Relaxed structures from a DFT study of a free-standing (001) film of 6 cation layers cut from polar orthorhombic (Pca21) ZrO2; polar axis c, with 1 H2O taken up on each face per 27 Å² cell, faces named by its polarization as cut

They can include metastable forms, forms that only their symmetry keeps from distorting, and reference structures, such as a clean host or a free molecule. Many lattices were held, and may come from another functional. Learned potentials proposed many of the starting structures, and made any amorphous part.

A film (4 H, 26 O and 12 Zr atoms), relaxed in r2SCAN+rVV10:
42
Lattice="5.0622 0 0 0 5.2732 0 0 0 30.8" pbc="T T F"
H 4.206 0.329 6.989
H 1.519 4.296 7.111
O 4.756 4.956 7.441
O 2.195 4.689 7.682
O 4.919 2.172 8
Zr 3.724 3.56 8.693
Zr 0.954 0.757 8.914
O 2.334 2.21 9.366
O 0.049 4.378 9.997
O 2.596 4.685 10.327
O 0.167 1.587 10.695
Zr 1.502 3.136 11.223
Zr 4.026 0.195 11.648
O 2.756 1.801 12.126
O 0.056 3.881 12.592
O 2.574 4.262 12.946
O 4.915 1.081 13.38
Zr 3.639 2.664 13.898
Zr 1.103 5.01 14.281
O 2.424 1.286 14.856
O 0.024 3.469 15.197
O 2.566 3.766 15.574
O 0.153 0.708 16.012
Zr 1.533 2.16 16.585
Zr 4.004 4.622 16.889
O 2.439 0.574 17.624
O 0.245 3.281 17.759
O 2.767 3.216 18.179
O 4.862 0.435 18.715
Zr 1.459 4.544 19.197
Zr 3.906 2.02 19.535
O 0.191 3.334 20.29
O 2.301 0.869 20.364
O 2.63 3.533 20.765
O 4.659 1.191 21.507
Zr 1.285 2.314 21.93
Zr 3.401 4.949 22.071
O 0.058 3.887 22.898
O 2.112 0.805 22.993
O 2.525 3.413 23.36
H 0.686 4.377 23.452
H 3.132 2.821 23.811

A film (4 H, 26 O and 12 Zr atoms), relaxed in r2SCAN+rVV10:
42
Lattice="5.0622 0 0 0 5.2732 0 0 0 30.5" pbc="T T F"
H 4.317 3.403 6.99
H 1.76 1.763 7.432
O 4.981 2.923 7.489
O 2.452 2.382 7.73
O 0.395 0.336 8.133
Zr 1.349 3.953 8.732
Zr 4.089 1.534 8.955
O 2.899 5.15 9.295
O 0.039 3.163 10.085
O 2.539 2.789 10.353
O 4.833 0.725 10.8
Zr 3.61 4.362 11.259
Zr 1.08 2.051 11.701
O 2.264 0.375 12.069
O 5.043 3.662 12.678
O 2.542 3.23 12.963
O 0.269 1.215 13.489
Zr 1.477 4.836 13.911
Zr 4.011 2.528 14.343
O 2.803 0.872 14.749
O 0.023 4.137 15.32
O 2.526 3.712 15.578
O 4.816 1.695 16.139
Zr 3.602 0.042 16.553
Zr 1.067 3.014 16.989
O 2.295 1.373 17.419
O 0.009 4.621 17.958
O 2.57 4.187 18.195
O 0.239 2.178 18.785
Zr 1.464 0.526 19.171
Zr 4.001 3.485 19.662
O 2.692 1.909 20.139
O 5.035 5.154 20.573
O 2.509 4.67 20.746
O 4.799 2.654 21.527
Zr 3.482 1.063 21.872
Zr 1.084 4.146 22.188
O 1.919 0.457 23.014
O 2.485 2.821 23.034
O 4.463 4.924 23.214
H 2.022 2.091 23.51
H 3.784 4.277 23.477
